First-principles data

Compound & Symmetry & System & Functional & Remark & Result \\
\hline
AlEt3 adsorbed on amorphous Si3N4 with 4.3 NH2 and 4.3 NH per nm² & - & coverage 0.86 per nm², intact & ωB97M-V//r2SCAN+rVV10 & not checked against measurements; one small patch, and a learned potential made the glass; counts from the monomer, though the vapour can be largely dimers; the surface is metastable, as it has a lower form & electronic adsorption energy ΔE_ads, exothermic negative -1.85 eV \\
substitutional Cl at the Al site of the Σ5 (310)[001] symmetric tilt grain boundary in CsCl-type IrAl & - & one solute atom per 0.85 nm² & PBEsol & not checked against measurements & Rice-Wang strengthening energy per solute atom (positive = strengthening, negative = embrittling), solute left at its as-cleaved site -2.50 eV \\
amorphous InGaZnO4 (cooled at 3 K/ps) & - & Ga atom (bonded to 5 O; to 4 O without the defect; 3.25 Å from the defect) at an O vacancy holding one H (charge -1; as H on metal; the missing O was bonded to 2 In and 1 Zn; nearest metals Zn at 1.4 Å, Ga at 1.5 Å, In at 2.4 Å, Zn at 2.9 Å and Zn at 3.5 Å) & LAK on r2SCAN geometries & such values missed their lab check; a learned potential made the glass; metals trap two of the electrons, and in HSE06 such forms are almost never as stable as charge +1 & ⁷¹Ga quadrupolar coupling constant C_Q 12.5 MHz \\
amorphous oxide of In and Zn in the atomic ratio 1:3 & - & O atom (bonded to 1 In and 3 Zn; 2.64 Å from the defect) at interstitial H (charge -1; as H on metal; nearest metals Zn at 1.7 Å, Zn at 1.7 Å, Zn at 2.6 Å, In at 3.0 Å and Zn at 3.1 Å) & LAK on r2SCAN geometries & such values missed their lab check; a learned potential made the glass; usually not the lowest form at this charge; includes a lasting rearrangement of the glass & ¹⁷O NMR quadrupolar coupling parameter C_Q 3.15 MHz \\
the reaction Sc(acac)* → Sc(CH3C(O)CHC(CH2)O)* + H* on Al/Sc-terminated Al3Sc(111) & - & acac: acetylacetonate & r2SCAN+rVV10//rev-vdW-DF2 & the same calculation in rev-vdW-DF2 missed its lab check & ETS − EIS, with the adsorbed reactant as initial state 0.86 eV \\
bare tungsten(110) & - & reaction Mo(CO)6 → Mo(CO)6* (between the inhibitors) at a full inhibitor layer of 2,2,6,6-tetramethyl-3,5-heptanedione (enol) (bound by Hthd → C11H19O2* + ½ H2; 1.3 per nm²), 1.48 nm² cell, gas at 10 Pa & transition-state theory on r2SCAN+rVV10 & not checked against measurements; from a constrained structure, not a true saddle; its electronic state is in doubt; the top may be a constrained point on the way into the layer; with estimated vibrations & log10 of the prefactor of the reaction from the adsorbed state in s⁻¹ at 250 °C 10.4; log10 of the rate constant from the adsorbed state in s⁻¹ at 250 °C 0.9 \\
amorphous Na2Si2O5 & - & reaction Na-O + H2O → Na-OH + H-O of one molecule with one Na-O bond, at one 2.2 Å bond picked as typical, with the attacked Na bonded to 6 O, and the leaving O to 1 Si and 3 Na at angles of 93°, 103° and 124° to the bond & rev-vdW-DF2 on r2SCAN+rVV10 geometries & barely checked against measurements; a learned potential made the glass; other bonds change too; probably about 0.2 eV too low, to judge by coupled cluster on molecules; the search is unsure in glasses with a metal; includes the molecule's move from another atom, where it may react more easily; the attacked bond doesn't fully break & ETS − E(lowest state of the molecule beside the bond) 1.26 eV \\
an O vacancy in amorphous Ga-Zn oxide (Ga:Zn = 5:1) & - & 174-atom sample no. 2 & r²SCAN & a learned potential made the glass; not checked against measurements & minimax barrier for long-range diffusion starting at the lowest-energy site, charge state +2 1.62 eV \\
AlAs & - & P in an interstitial position, in the lowest form on its migration path & HSE06 & a rival form or path lies close; a doubtful electronic state; not checked against measurements & lowest principal elastic dipole moment at charge +1 and EF = Ev (positive sign: defect expands the lattice) 4.4 eV; middle eigenvalue of the elastic dipole tensor, charge state +1, EF at the valence band maximum (positive for lattice expansion) 8.2 eV; maximum principal elastic dipole, charge +1, EF − E_VBM = 0 (positive for expansion) 17.0 eV \\
amorphous In-Ga-Zn oxide (In:Ga:Zn = 10:1:1) & - & O atom (bonded to 3 In; 1.95 Å from the defect) at interstitial H (charge +1; as a hydroxyl; nearest metals In at 2.5 Å, In at 2.7 Å, Zn at 2.7 Å, In at 2.9 Å and In at 3.1 Å) & r²SCAN & not checked against measurements; a learned potential made the glass; without the cell's charged background, about 0.2 eV higher per unit of positive charge; with the core hole its sign may differ & O 1s BE shift (initial state only) vs. mean O BE of the defect-free film -0.06 eV; defect-induced initial-state shift in the O 1s binding energy of the same atom 0.14 eV \\
reaction in water in which H2O2, acting with the F⁻ anion, oxidizes the Si–Ge bond of SiH2(GeH3)-GeH3 (a molecular model of SiGe) & - & 3 further explicit waters, etchant at 1 mol/L, its parts already together, multistep oxidation & LC-ωPBE-D3(BJ)/SMD//B3LYP-D4 & this method missed its lab check; the change with temperature is unreliable; ωB97M-V's barriers for Ge and SiGe are far above those from measured etch rates & log10 of the pseudo-first-order Eyring rate constant per bond in s⁻¹ at 80 °C and 1 mol/L preassociated etchant -7.6 \\
monoclinic (P21/c) Hf0.5Zr0.5O2 with La on 12.5% of the cation sites and Nb on 12.5% of the cation sites & - & stress-free, one quasi-random Hf12Zr12La4Nb4O64 cell & PBEsol & - & direction-averaged clamped-strain static permittivity 23.1; ε_min^S (static, smallest principal value) 18.3; middle eigenvalue of the static dielectric tensor at fixed strain 24.1; largest principal static εr at constant strain 26.9 \\
orthorhombic Ta3N5 & - & Cl in an interstitial position & r2SCAN with HSE06 band edges & a lower state may be missing & ε(+1/-1) − Ev 0.82 eV; Ec − ε(+1/-1) 1.45 eV \\
fluorinated α-Al2O3(0001), with 15.3 bridging F per nm² & - & band of the skeletal bend at Al bonded to three F and three O (mixed with the symmetric Al-F stretch of F bonded to two Al; motion of the slab's own bonds; one mode per cell), 1.4 nm² cell & rev-vdW-DF2 & not checked against measurements; less sure, as it couples to atoms that were held & integrated IR absorption intensity per cell, polarised along the surface normal 680 km/mol \\
Sb-doped InGaZnO4 (R3m, 25% of Zn sites substituted, 3.1×10²¹ cm⁻³) & - & crystal with Ga and Zn in separate layers, periodic array of neutral dopants, at the undoped r2SCAN lattice, site symmetry m, no spin-orbit coupling & TASK on r2SCAN geometries & not checked against measurements; its carriers are neither clearly free nor bound; the valence band edge is ill-defined & shift of the lowest VBM sublevel (doped − undoped) -0.902 eV; spectral weight (SW) of the lowest of the levels split from the top of the valence band 7 %; Ev(doped) − Ev(undoped) for the second-lowest sublevel of the split edge -0.469 eV; share of the valence-band-edge spectral weight in the second-lowest split level 49 % \\
the transition state of the gas-phase silylation ZnCl2 + SiH2Cl2 → Zn(SiHCl2)Cl + HCl & - & singlet path & ωB97X-D3(BJ) & - & magnitude of the imaginary wavenumber 1126 1/cm; length of the additional Zn-H bond between the two reactants 1.75 Å; Mayer bond order (MBO) of the additional Zn–H bond linking the reactants 0.21; total Hirshfeld charge of the reactant 1 fragment 0.01 e \\
interstitial C at the coincidence interface of tetragonal WSi2(110) with Ti-terminated TiN(111) & - & one solute atom per 0.71 nm², matched at 4:9 surface cells, rotated by 0.2°, TiN strained by 1.2% and 0.4% & r²SCAN & this method missed its lab check; an idealized interface, with no sites tried inside the TiN; the conductor would break within itself first & ΔW_sep per solute atom (Rice-Wang), solute on the TiN fracture surface, negative for embrittlement -0.95 eV; change in work of separation per unit area, solute on the TiN fracture surface -0.21 J m-2 \\
ScAl7N8 & #8 & Co in an interstitial position, an ordered alloy & DD-RSH-CAM & a lower state may be missing; this method missed its lab check on levels & emission FWHM at 300 K for hole capture in charge state +1 0.62 eV \\
gaseous GeH3(NEt2) & - & name: (diethylamino)germane & ωB97M-V//ωB97X-D3(BJ) & - & N(2p) character of the hole left by vertical ionisation 70 %; H(1s) character of the hole left by vertical ionisation 17 %; C(2p) character of the hole left by vertical ionisation 8 %; √⟨r²⟩ of the orbital emptied upon vertical ionization 1.6 Å \\
Si & - & B–O complex (B(Si)–O(i)), charge -1, atom: B with 4 Si at 2.03 to 2.09 Å, part of the defect & r2SCAN ΔSCF & such values missed their lab check, which had only other elements; one k-point can split like atoms by about 0.3 eV & B 1s XPS chemical shift vs. B on the Si site (q = -1) -0.27 eV; B 1s initial-state CLS vs. B_Si (q = -1) -0.32 eV; B 1s XPS shift due to final-state effects (referenced to boron substituting for silicon in the -1 charge state) 0.05 eV \\
beta-Ga2O3 & C2/m & As on O's site, charge 0, spin 1/2, on the O site with 3 Ga at a mean 1.91 Å, about Cs symmetry, nucleus: Ga with 5 O at 1.94 to 2.17 Å and 1 As at 2.34 Å, 2.34 Å from the atom with the most spin, mean of 2 alike & HSE06 & this charge is never the stable one & CQ(⁶⁹Ga) -31.6 MHz; asymmetry parameter η 0.23; net spin within the atom's Voronoi cell 0.025 electrons; s-projected spin magnetization within the atom's PAW sphere 0.004 electrons; l = 1 component of the spin population in the atom's PAW sphere 0.006 electrons; d-projected spin magnetization within the atom's PAW sphere 0.004 electrons \\
low quartz (SiO2) & - & C–Cu complex (C(Si)–Cu(i)), charge 0, spin 1/2, about C2 symmetry, nucleus: O with 1 Si at 1.58 Å and 1 Cu at 1.78 Å, 1.78 Å from the atom with the most spin, mean of 2 alike & DD-PBE0 on HSE06 geometries & - & ¹⁷O A_iso -34.2 MHz; oxygen-17 anisotropic hyperfine constant b, defined by A∥ = a + 2b -10.2 MHz; ¹⁷O NQCC -3.71 MHz; net spin within the atom's Voronoi cell 0.053 electrons \\
the gas-phase dissociative electron attachment e⁻ + HfCp2(NH2) → HfCp2 + NH2⁻ & - & - & ωB97M-V//ωB97X-D3(BJ) & not checked against measurements; a ground state's spin is unsure & reaction threshold energy from thermochemistry at 0 K 3.96 eV \\
gaseous GaI & - & name: gallium monoiodide & PBE0-D3(BJ)//ωB97X-D3(BJ) & - & vertical ionisation energy (VIE) 8.98 eV \\
the asymmetric 46.4° grain boundary (12 -11 5)/(16 -3 -5) (Σ29) in fcc Cu & - & - & r2SCAN + Landauer transport & this method missed its lab check & specific resistance 0.180 fΩ m²; mean reflection coefficient for electrons arriving from the (12 -11 5) grain 17.4 %; mean reflection coefficient for electrons arriving from the (16 -3 -5) grain 16.7 %; conductance per area from the Landauer formula 0.9458 ×10¹⁵ S/m² \\
InAl7N8 & #8 & Zn-on-In substitution, an ordered alloy & HSE06 & a charge may not be stable; a lower state may be missing; a further charge may be stable; not checked against measurements & highest stable charge state 1 e; lowest charge state that is stable -1 e \\
Li2PdIn & F-43m & r2SCAN structure & r2SCAN + spin-orbit coupling + Boltzmann transport with a constant relaxation time & the same calculation in r2SCAN missed its lab check on Hall coefficients for a constant mean free path; the mean Hall coefficient's sign depends on the scattering that is assumed & ordinary Hall coefficient for ωcτ ≪ 1 at 295 K (RH < 0 for electrons) 0.607 ×10⁻¹⁰ m³/C \\
Mo & #229 & isolated [111] nanowire with a diameter of 0.47 nm, made, 3 atoms per repeat & r²SCAN & the relaxation wasn't fully converged; magnetic here, unlike the bulk, perhaps spuriously; its moments are unsure; functionals differ widely on its moments; another spin state competes & density of states at the Fermi level 0.883 states/(eV atom) \\
borophosphosilicate glass (BPSG) with 3 B and 2 P atoms per 14 Si atoms (Si28B6P4O75 cell) & - & reaction P=O + HF → P(F)-OH of one molecule with one P=O bond, at one 1.45 Å bond picked as typical, with the attacked P bonded to O at 1.45, O at 1.57, O at 1.57 and O at 1.58 Å, and the double bond's O to P at 1.45 Å, the 1st of 2 such, with the molecule beside it, before it reacts & r2SCAN+rVV10 & the glass is a bond-switching model & net charge on the attacked P by Bader partitioning 3.80 e; Bader charge of the double-bond O -1.46 e; net Bader charge on the reacting molecule's F -0.80 e; Bader charge on the transferred H atom 0.75 e \\
La in place of Hf paired with a vacancy of O at the 180° domain wall on (010) in polar orthorhombic (Pca21) Hf0.5Zr0.5O2 & - & with the tetragonal pattern reversed and the polar layers in register, which is locally Pbca, cations ordered in planes that alternate along c, charge +1, defect at (0, 0, 0) and (-0.25, -0.25, -0.25) of the non-polar parent's cell, 3-fold O site, one defect per 53 Å² of wall & r2SCAN+rVV10 & not checked against measurements; uncorrected for its images' field, which can attract the wall & trapping energy of the defect at the domain wall, positive if attractive -0.020 eV; abs(E_domain 1 − E_domain 2) of the defect 1.326 eV \\
dissociation of gas-phase SnH2(AsH3)⁺ into SnH(AsH3)⁺ and H & - & - & ωB97M-V//ωB97X-D3(BJ) & not checked against measurements & D(0 K) 1.59 eV \\
gas-phase dissociative electron attachment e⁻ + TeMe(vinyl) → TeMe + C2H3⁻ & - & - & r2SCAN-D4//ωB97X-D3(BJ) & not checked against measurements & reaction threshold energy from thermochemistry at 0 K 2.01 eV \\